DFT results

(cyclopentadienyl)tris(dimethylamido)hafnium adsorbed on a full inhibitor layer of benzenethiol (bound by PhSH → C6H5S* + ½ H2; 5.4 per nm²) on bare Cu(111) (1.48 nm² cell, gas at 10 Pa) was studied in transition-state theory on rev-vdW-DF2//r2SCAN+rVV10 (remark: not checked against measurements; with estimated vibrations), where its log10 of the equilibrium fractional coverage by the intact molecule, ignoring reactions (250 °C) equals -10.3.
Acetic acid adsorbed on H/Si(100)-(2×1) at one H per dimer atom (1.18 nm² cell, gas at 10 Pa) was studied in transition-state theory on rev-vdW-DF2//r2SCAN+rVV10 (remark: not checked against measurements), where its log10 of the equilibrium fractional coverage by the intact molecule, ignoring reactions (250 °C) equals -9.3.
Tetrakis(tert-butoxo)hafnium adsorbed on a full inhibitor layer of butylphosphonic acid (bound by BuPO3H2 + OH* → PC4H10O3* + H2O; 3.4 per nm²), less one molecule per cell, on amorphous SiO2 with 4.1 OH per nm² (1.45 nm² cell, gas at 10 Pa) was studied in transition-state theory on r2SCAN+rVV10 (remark: not checked against measurements; one patch of a glass that a learned potential made; the slab has a lower form; with estimated vibrations), where its log10 of the equilibrium fractional coverage by the intact molecule, ignoring reactions (250 °C) equals -10.6.
Within transition-state theory on r2SCAN+rVV10, MoCl5 adsorbed on a full inhibitor layer of acetylacetone (enol) (bound by Hacac + OH* → C5H7O2* + H2O; 3.6 per nm²) on a-Al₂O₃ slab with 7.2 surface OH per nm² (1.11 nm² cell, gas at 10 Pa) (remark: not checked against measurements; one patch of a glass that a learned potential made; the adsorbed precursor is ionized, so this holds only at about one per cell; the slab has a lower form; with estimated vibrations) is found to have a log10 of the equilibrium fractional coverage by the intact molecule, ignoring reactions (400 °C) of -6.7.
Within transition-state theory on r2SCAN+rVV10, tetrakis(tert-butoxo)hafnium adsorbed on a full inhibitor layer of butylphosphonic acid (bound by BuPO3H2 → PC4H10O3* + ½ H2; 5.7 per nm²) on bare Ru(0001) slab (1.57 nm² cell, gas at 10 Pa) (remark: not checked against measurements; the reference layer relaxed to a lower form; with estimated vibrations) is found to have a log10 of the equilibrium fractional coverage by the intact molecule, ignoring reactions (250 °C) of -9.3.
Within transition-state theory on rev-vdW-DF2//r2SCAN+rVV10, MoF6 adsorbed on a full inhibitor layer of bis(dimethylamino)dimethylsilane (bound by SiMe2(NMe2)2 → SiC4H12N* + C2H6N*; 1.3 per nm²) on bare W(110) slab (1.48 nm² cell, gas at 10 Pa) (remark: not checked against measurements; with estimated vibrations) is found to have a log10 of the equilibrium fractional coverage by the intact molecule, ignoring reactions (400 °C) of 0.0.
Bis(cyclopentadienyl)ruthenium adsorbed on hydroxylated monoclinic ZrO₂(1̄11) facet bearing 4.5 bridging OH groups per square nanometer (1.33 nm² cell, gas at 10 Pa) was studied in transition-state theory on ωB97M-V//r2SCAN+rVV10 (remark: not checked against measurements), where its log10 of the equilibrium fractional coverage by the intact molecule, ignoring reactions (250 °C) equals -4.4.
Within transition-state theory on optB88-vdW//r2SCAN+rVV10, trichloro(cyclopentadienyl)hafnium adsorbed on amorphous Si3N4 with 4.3 NH2 and 4.3 NH per nm² (1.16 nm² cell, gas at 10 Pa) (remark: not checked against measurements; one patch of a glass that a learned potential made; the slab has a lower form) is found to have a log10 of the equilibrium fractional coverage by the intact molecule, ignoring reactions (250 °C) of -2.6.
Within transition-state theory on r2SCAN+rVV10, H2O adsorbed on a full inhibitor layer of ethanol (bound by EtOH → C2H5O* + ½ H2; 5.9 per nm²) on bare Mo(110) slab (1.54 nm² cell, gas at 10 Pa) (remark: this method missed its lab check on layers' densities and losses; includes a rearrangement of the surface; the reference surface relaxed to a lower form) is found to have a log10 of the equilibrium fractional coverage by the intact molecule, ignoring reactions (250 °C) of -6.6.
SiHCl3 adsorbed on Si₀.₅Ge₀.₅(100)-2×1 surface with one chlorine atom bonded to each end of every dimer (1.22 nm² cell, gas at 10 Pa) was studied in transition-state theory on HSE06-D3(BJ)//r2SCAN+rVV10 (remark: not checked against measurements; one random arrangement of the alloy), where its log10 of the equilibrium fractional coverage by the intact molecule, ignoring reactions (250 °C) equals -9.2.
Trimethoxy(propyl)silane adsorbed on TiN(111) capped by 1 ML O in the next-layer N positions, with one in three O bearing H (0.93 nm² cell, gas at 10 Pa) was studied in transition-state theory on rev-vdW-DF2//r2SCAN+rVV10 (remark: not checked against measurements; includes a surface proton's move), where its log10 of the equilibrium fractional coverage by the intact molecule, ignoring reactions (250 °C) equals -4.8.
H2O adsorbed on a full inhibitor layer of 3-hexyne (bound by hexyne + H* → C6H11*; 2.8 per nm²) on Cu2O(100) with 5.6 bridging OH per nm² (a model of copper's native oxide) (1.43 nm² cell, gas at 10 Pa) was studied in transition-state theory on rev-vdW-DF2//r2SCAN+rVV10 (remark: r2SCAN+rVV10 missed its lab check on layers' densities and losses), where its log10 of the equilibrium fractional coverage by the intact molecule, ignoring reactions (250 °C) equals -7.6.
Tetrakis(dimethylamido)hafnium adsorbed on a full inhibitor layer of bis(dimethylamino)dimethylsilane (bound by SiMe2(NMe2)2 + H* → SiC4H12N* + C2H7N; 2.0 per nm²) on a-TiO₂ slab with 4.1 surface OH per nm² (1.46 nm² cell, gas at 10 Pa) was studied in transition-state theory on rev-vdW-DF2//r2SCAN+rVV10 (remark: not checked against measurements; one patch of a glass that a learned potential made; with estimated vibrations), where its log10 of the equilibrium fractional coverage by the intact molecule, ignoring reactions (250 °C) equals -8.8.
Tetrakis(dimethylamido)hafnium adsorbed on a full inhibitor layer of acetylacetone (enol) (bound by Hacac → C5H7O2* + ½ H2; 2.4 per nm²), less one molecule per cell, on bare Pt(111) slab (1.67 nm² cell, gas at 10 Pa) was studied in transition-state theory on r2SCAN+rVV10 (remark: not checked against measurements; with estimated vibrations), where its log10 of the equilibrium fractional coverage by the intact molecule, ignoring reactions (250 °C) equals -3.2.
Within transition-state theory on optB88-vdW//r2SCAN+rVV10, H2O adsorbed on a full inhibitor layer of butanethiol (bound by BuSH + OH* → C4H9S* + H2O; 4.1 per nm²) on amorphous WO3 with 4.1 OH per nm² (a model of tungsten's native oxide) (1.46 nm² cell, gas at 10 Pa) (remark: r2SCAN+rVV10 missed its lab check on layers' densities and losses; one patch of a glass that a learned potential made) is found to have a log10 of the equilibrium fractional coverage by the intact molecule, ignoring reactions (250 °C) of -5.8.
(cyclopentadienyl)tris(dimethylamido)hafnium adsorbed on a full inhibitor layer of butylphosphonic acid (bound by BuPO3H2 + OH* → PC4H10O3* + H2O; 3.3 per nm²) on a-HfO₂ slab with 6.7 surface OH per nm² (1.19 nm² cell, gas at 10 Pa) was studied in transition-state theory on rev-vdW-DF2//r2SCAN+rVV10 (remark: not checked against measurements; one patch of a glass that a learned potential made; with estimated vibrations), where its log10 of the equilibrium fractional coverage by the intact molecule, ignoring reactions (250 °C) equals -8.6.